Simulation summary

r²SCAN+rVV10 gives a bilayer of α-In2Se3-type Ga2S3 (fourfold side up) on α-In2Se3-type Ga2S3 (fourfold side down) sliding from AbBcA BaCcB to AbBcA CbAaC stacking (anion positions in capital letters, lowest atomic plane first) (remark: not checked against measurements) a 2D elastic tensor component C12 of one layer of 47.9 N/m. r²SCAN+rVV10 predicts that a bilayer of α-In2Se3-type Ga2Se3 (fourfold side up) on α-In2Se3-type Ga2Se3 (fourfold side down) sliding from AbBcA BaCcB to AbBcA CbAaC stacking (sites lettered from the bottom, anions in capitals) (remark: not checked against measurements) has a 2D elastic tensor component C12 of one layer of 38.6 N/m.